First-principles data

Within r²SCAN+U, FeK3As2O6 (space group P-3m1) is found to have a field gradient Vzz (O) of 11.7 ×10²¹ V/m², a field gradient's asymmetry (O) of 0.03, a quadrupole coupling size (O) of 7.26 MHz and a highest NQR line (O) of 2.18 MHz. Within r²SCAN+rVV10, UHBr6 (space group P-1) is found to have an electrons per atom (filled shells, U 6d) of 2.5, an electrons per atom (filled shells, U 5f) of 2.8, a band centre from the valence band top (filled shells, U 5f) of -0.83 eV, an electrons per atom (filled shells, H 1s) of 0.6, a band centre from the valence band top (filled shells, H 1s) of -5.66 eV and an electrons per atom (filled shells, Br 4p) of 5.1. Ir3NiHf4 (space group I4/mmm) was studied in r2SCAN, where its absorption of a small sphere in water (400 to 700 nm) equals 18 μm²/μm³ and its absorption of a small sphere in water (700 to 1350 nm) equals 6.2 μm²/μm³. Within r²SCAN+rVV10, HfGaNaCl6 (space group P-31c) is found to have a nearest neighbours (Hf–Cl) of 2.46 Å, a nearest neighbours (Na–Cl) of 2.75 Å and a nearest neighbours (Ga–Cl) of 2.97 Å.